First-principles data

When MgY₄ScRu₂ intermetallic (R3̄m, #166) is calculated with PET-OMat-S (machine-learned potential), the volume per atom is 22.8 A^3/atom.

When HfSi₃C₄ (P4̄m2, #115) (on the lattice of TiSi3C4) is calculated with GFN1-xTB (tight binding), the computed E_gap is 1.02 eV.

We ran LDA+U on the nickel oxide Ni₄O₅ (Cmcm, #63) and found that its mean density of states in a window of roughly ±0.4 eV centred on EF is 0.353 states/eV per atom, its spin polarisation of the electronic states near the Fermi level is 99.96 % and its highest spin magnetic moment among all atomic sites is 1.571 μ_B.

When the zirconium tin selenide ZrSnSe₄ (C2/m, #12) (+1% uniaxial strain along [001]) is calculated with r2SCAN+D3(BJ), the volume per atom is 26.2 A^3/atom.

When the titanium vanadium germanide TiVGe₂ (Pmmm, #47) (at 1.5 GPa) is calculated with PBEsol, the lattice constant a is 3.489 Å, the length of lattice vector b is 3.741 Å, the lattice constant c is 4.478 Å, the crystallographic density Dx is 6.934 g/cc, the mean nearest-neighbour distance is 2.558 Å and the distance from germanium to the closest atom in its first coordination shell is 2.558 Å.

When YHfRu₂ intermetallic (P4/mmm, #123) (-3.6% biaxial strain in the (001) plane, other dimensions held) is calculated with PBE, the mean nearest-neighbour distance is 2.775 Å, the distance from yttrium to the closest atom in its first coordination shell is 2.884 Å and the maximum first-shell bond length around yttrium is 3.361 Å.

When FePtNi6 (P4/mmm) is calculated with PBEsol, the E_f is -0.06 eV atom⁻¹.

When VNb₃S₄Se₄ (P3m1, #156) is calculated with PBE+D3(BJ), the mean density of states in a window of roughly ±0.4 eV centred on EF is 0.650 states/eV per atom, the spin polarisation of the electronic states near the Fermi level is -5.23 % and the highest spin magnetic moment among all atomic sites is 0.816 μ_B.

We ran PW91 on FePd6In (P4/mmm) and found that its mean density of states in a window of roughly ±0.2 eV centred on EF is 0.718 states/eV per atom, its spin polarisation of the electronic states near the Fermi level is -15.21 % and its highest spin magnetic moment among all atomic sites is 3.342 μ_B.

When a sheet of As4Se4BrClI2 (+1.5% uniaxial strain along a shortest lattice vector) is calculated with HSEsol (remark: doubtful: the k-points may have missed a band edge, or a crossing of bands), the electron affinity χ is 4.06 eV.

We ran PBEsol on strontium hydride fluoride (F4̄3m, #216) (on the lattice of BaHF) and found that its mean nearest-neighbour distance is 2.680 Å and its average nearest-neighbor distance at the 8-coordinate Sr site is 2.680 Å.

We ran PBE on SrTaP2Cl (Ima2) and found that its mean density of states in a window of roughly ±0.2 eV centred on EF is 0.183 states/eV per atom.